Computed values

Crystal  Symmetry  Case  Functional  Result
radium niobium oxide (RaNbO$_{3}$)  P6$_{3}$/mmc, #194  -  r2SCAN  minimum plasma energy over polarizations 1.71 eV; principal plasma energy ratio ħω_p,mid/ħω_p,max 1; fraction of incident solar radiation absorbed by a flat surface 67 %; visible light transmission (VLT) at 10 nm film thickness 92 %; negative of the ratio of the real to the imaginary part of the permittivity at 633 nm 0.00; reflectance R at λ = 633 nm 10 %
hafnium niobium oxide (HfNb$_{3}$O$_{6}$)  R$\bar{3}$, #148  (10$\bar{1}$1) surface plane  r2SCAN  valence band maximum below the vacuum level 4.4 eV
barium manganese oxide (Ba$_{3}$Mn$_{7}$O$_{10}$)  Cmcm, #63  -  r2SCAN+U  formation energy from the elements -2.3 eV atom⁻¹
yttrium indium nitride (YIn$_{2}$N$_{3}$)  Cmc2$_{1}$, #36  -  r2SCAN  theoretical Kane parameter E$_{p}$ for the transition across the lowest direct bandgap 1.65 eV; theoretical absorption onset relative to the band gap 0.13 eV
gold tin germanide (Au$_{2}$SnGe)  Pmmn, #59  spin-orbit: if heavy  Eliashberg theory (on r2SCAN's linear response, with PBEsol's spin-orbit correction)  superconducting critical temperature T$_{c}$ from the isotropic Eliashberg equations 2.2 K; anisotropic Eliashberg Tc with the r2SCAN functional (incl. SOC correction, if any) 2.3 K; electron-phonon coupling constant λ 0.78; Allen-Dynes logarithmic average frequency ω$_{ln}$ (r2SCAN, any SOC correction included) 5.9 meV; r2SCAN electronic specific heat coefficient γ, including any spin-orbit correction 5.52 mJ/(mol K²); intrinsic London penetration depth from r²SCAN, with any correction for spin-orbit coupling 40 nm
Be$_{2}$SiS$_{4}$  P2$_{1}$, #4  -  r2SCAN+rVV10  cell volume per atom 17 Å3/atom
ordered Zr$_{0.5}$Ti$_{0.5}$O$_{2}$  P2$_{1}$, #4  -  DD-r2SCANH with spin-orbit coupling  DD-r²SCANH direct–fundamental gap difference E$_{g}$,dir − E$_{g}$ 0.03 eV
CrVO4-type indium(III) phosphate  -  -  HSE06  phonon thermal conductivity κ$_{ph}$ at 300 K in the best heat-conducting direction, calculated with HSE06 11.66 W/m·K